DFT (PBE) run on Mg2AgCuAs2 [P-4m2], P substituting for As, 1 in 8 finished: substitutional energy = -0.03 eV
DFT (PBE) run on PdNi3Si4 [P2_1/m], (010) facet, t_film = 8.5 Å finished: density of states N(E) averaged over approximately E_F ± 0.2 eV = 0.390 states/eV per atom